First-principles data

formula & space group & system & theory & remark & result & experiment \\
\hline
ScHfZr$_{2}$N$_{4}$ & P2/m, monoclinic & - & r²SCAN+SOC & - & near-Fermi-level density of states (DOS, window half-width ≈ 0.4 eV) 0.275 states/eV per atom & - \\
(010)-oriented BaSnS$_{3}$ surface & Pnma, orthorhombic & slab thickness = 7.9 Å & LDA & - & ionisation energy 5.34 eV & - \\
IrCo2Ni & P4/mmm & Al substituting for Co, 1 in 16 & r2SCAN & - & cell length a 3.609 angstrom; cell length c 3.655 angstrom; mean dopant-site bond length (CN = 12) 2.591 angstrom; relative change in volume per atom 0.429 % & - \\
hexagonal Co$_{3}$N & - & Br substitutional on N, site fraction 1/6 & PBEsol+DMFT & - & largest screened d-shell local moment in the paramagnetic phase 0.600 μ_B; maximum equal-time d-shell moment 1.569 μ_B & - \\
pyrite PdN2 & Pa-3 & (001) surface, 12.1 Å film & mBEEF & - & vacuum work function 4.32 eV & - \\
PbO$_{2}$ & Pnma, orthorhombic & W substitutional on Pb, site fraction 1/8 & r2SCAN & - & substitution energy E$_{sub}$ -5.69 eV & - \\
NbCr$_{4}$Ga & F$\bar{4}$3m, cubic & neutral vacant Nb site, cell size N$_{atoms}$ = 24 & PBEsol & - & near-Fermi-level density of states (DOS, window half-width ≈ 0.4 eV) 0.862 states/eV per atom & - \\
AgF & P6$_{3}$/mmc, hexagonal & Hg substitutional on Ag, site fraction 1/18 & HSE06 & - & calculated width of the largest electronic gap close to E$_{F}$ 1.058 eV; calculated E$_{LUMO}$ − E$_{HOMO}$ 0.000 eV & undoped AgF (Fm-3m): band gap 2.8 eV \\
CaMgNiGe2 & I-4m2 & Zr substituting for Ca, 1 in 5 & TM & - & near-Fermi-level density of states (DOS, window half-width ≈ 0.4 eV) 0.351 states/eV per atom & - \\
beta-MoGe$_{2}$ & I4/mmm, tetragonal & Al substitutional on Ge, site fraction 1/18 & PBEsol & - & near-Fermi-level density of states (DOS, window half-width ≈ 0.4 eV) 0.277 states/eV per atom & - \\
ordered GaSe$_{0.5}$S$_{0.5}$ & Pm, monoclinic & two-dimensional structure, 1-layer & rVV10 & - & average electron effective mass 0.19 mₑ & - \\
Zr3CoSi2 & Pnma & (001) surface, 10.3 Å film & HSE06 & - & calculated band gap 0.00 eV & - \\
hexagonal YGaO$_{3}$ & P6$_{3}$cm, hexagonal & P substitutional on Ga, site fraction 1/6 & HSE06 & - & substitution energy E$_{sub}$ 1.90 eV & - \\
Al8P6AsSb & Amm2 & Se substituting for As, 1 in 4 & HSE06 & - & calculated width of the largest electronic gap close to E$_{F}$ 1.506 eV; calculated E$_{LUMO}$ − E$_{HOMO}$ 0.000 eV & - \\
SnTaNbO$_{6}$ & Cm, monoclinic & neutral vacant O site (site 6 of 6), pure-element reservoirs, 27-atom supercell & HSE06 & - & formation energy E$_{f}$ 5.00 eV & - \\
Pb4Sn2Te5Se & C2/m & - & r2SCAN & doubtful & average electron effective mass 0.15 mₑ & - \\
Ga6PAs3Sb2 & C2 & Cd substituting for Ga (next to 2 As, 1 P and 1 Sb), 1 in 24 & HSE06 & - & calculated width of the largest electronic gap close to E$_{F}$ 0.790 eV; calculated E$_{LUMO}$ − E$_{HOMO}$ 0.000 eV & - \\
Sc$_{3}$Hf$_{9}$Al$_{23}$Ga & Cm, monoclinic & - & HSE06 & - & near-Fermi-level density of states (DOS, window half-width ≈ 0.4 eV) 0.275 states/eV per atom & - \\
Y$_{2}$Rh$_{3}$Ge & R$\bar{3}$m, rhombohedral & Si substitutional on Ge, site fraction 1/4 & PBEsol & - & substitution energy E$_{sub}$ -0.50 eV & - \\
NbCoGe & P63mc & (11-20) surface, 6.0 Å film & LDA & doubtful: it includes the strain energy of another functional's geometry & surface energy σ 2.98 J/m2 & - \\
HgGeSe & P3m1, trigonal & Ga substitutional on Hg, 25% Ga-doped & OFR2 & - & near-Fermi-level density of states (DOS, window half-width ≈ 0.4 eV) 0.289 states/eV per atom & - \\
CaNi$_{3}$Al$_{2}$ & P6/mmm, hexagonal & neutral Al-on-Ni antisite, pure-element reservoirs, 36-atom supercell & LDA & doubtful: it includes the strain energy of another functional's geometry & formation energy E$_{f}$ 0.52 eV & - \\
ZrNb2N & P4/nmm & (100) surface, 4.9 Å film & r²SCAN+SOC & - & near-Fermi-level density of states (DOS, window half-width ≈ 0.2 eV) 0.698 states/eV per atom & - \\
Sr$_{2}$NiPoO$_{6}$ & C2/m, monoclinic & S substitutional on O (5-fold site), site fraction 1/18 & PBEsol0 & doubtful & calculated width of the largest electronic gap close to E$_{F}$ 1.241 eV; calculated E$_{LUMO}$ − E$_{HOMO}$ 1.241 eV & - \\